First-principles data

Task: estimate the r2SCAN meta-GGA result for Mg16Ti15OsO48 [R3].
Answer: formation energy from the elements -3.12 eV/atom

Q: What does G0W0 from r2SCAN give for Hf1 N2 Ra1 [P4/nmm, #129]?
A: The theoretical G₀W₀ gap is 2.20 eV.